DFT results

- YbH2O2Cl in P21/m, (010) surface, 5.3 Å film: DFT (PBEsol) E_vac − EF 6.72 eV
- Rh2PtS4 in I4_1/amd, no. 141, Se atom occupying a S lattice site, 1 in 16: DFT-LDA near-Fermi-level density of states (DOS, window half-width ≈ 0.4 eV) 0.534 states/eV per atom
- PtTi3Se6 in R-3, no. 148, neutral vacancy on the Se sublattice, 30-atom cell, from the pure elements: HSE06 hybrid DFT (remark: doubtful: it includes the strain energy of another functional's geometry) E_f 2.41 eV
- L10 FeNi, Sn atom occupying a Fe lattice site, 1 in 16: DFT (PBEsol) substitution energy 0.12 eV
- Al4CoIr5, film with its surfaces parallel to the (110) planes, about 8 Å thick: r2SCAN meta-GGA E_vac − EF 5.05 eV
- InTa2Se2S2 in Imm2, no. 44, (100) surface plane, 8.5 Å film: DFT-LDA E_vac − EF 4.27 eV
- Fe2Ti3ZrAs3 in Amm2, no. 38: DFT (PBEsol) energy relative to the composition-weighted average of Ti4Fe2As3 and Zr4Fe2As3 in their Amm2 forms -4.426 meV per atom, ν_VRH 0.288, speed of sound (longitudinal, polycrystalline) 6.162 km/s, speed of sound (shear waves, polycrystal) 3.365 km/s, Debye temperature from elastic constants 457.6 K
- YAuAgIn, (110) film, about 10 Å thick, with Cd for the outermost Ag: HSE06 hybrid DFT E_vac − EF 3.95 eV
- CdY5 in P4/mmm, no. 123: r2SCAN meta-GGA incompressibility 41 GPa
- GeSi5 in P2_1/m, no. 11: HSE06 hybrid DFT a-axis lattice constant 6.703 Å, lattice constant b 3.876 Å, c lattice constant 9.480 Å, mass density 2.873 g cm⁻³, mean nearest-neighbour (NN) spacing 2.360 Å, conventional unit cell angle β 90.03 °
- MoScO2 in R-3m, no. 166: CHGNet 0.3.0 (machine-learned potential) (remark: without LO-TO splitting) ω_max(Γ) 473 cm⁻¹
- vysotskite (PdS) in P4_2/m, no. 84, Sc atom occupying a Pd lattice site (site 3 of 3), 1 in 16: rev-vdW-DF2 calculated ε(lowest unoccupied) − ε(highest occupied) 0.000 eV
- NiCoBaP2 in I-4m2, no. 119, (100) surface plane, 7.6 Å film: rMS-RPBEl (remark: doubtful: it includes the strain energy of another functional's geometry) γ_surf 0.74 J m-2
- InAl4P4As in R3m: DFT (PBEsol) calculated energy band gap 1.13 eV
- Mg2Hf2Ti in I4/mmm, Li substituting for Mg, 1 in 10: r2SCAN meta-GGA near-Fermi-level density of states (DOS, window half-width ≈ 0.4 eV) 0.755 states/eV per atom
- SbFeO2F2 in C2/c, no. 15, Ti atom occupying a Sb lattice site, 1 in 6: r²SCAN+rVV10 (remark: doubtful: it includes the strain energy of another functional's geometry) substitution energy -3.45 eV